With PET-OMat-S (machine-learned potential), we obtain for HfTiCu [P4/mmm] a formation energy per atom of -0.12 eV atom⁻¹.
With DFT-HSE06, we obtain for TlYTe$_{2}$ [R3m] a formation energy per atom of -1.25 eV atom⁻¹.